Computed values

According to DFT-HSE06, an added C atom (bonded to 1 C at 1.37 Å and 2 Si at 1.78 to 1.81 Å; 4.2 Å into the 4H-SiC from the interface at the Si face (0001) of 4H-SiC) at interstitial C (charge 0; spin moment 2 μB; 4.2 Å into the 4H-SiC from the interface at the Si face (0001) of 4H-SiC) in a stack of SiO2 on the polar faces of 4H-SiC (remark: one small model of the interface) has an intrinsic-atomic-orbital (IAO) charge of C (ground state) of -0.61 e.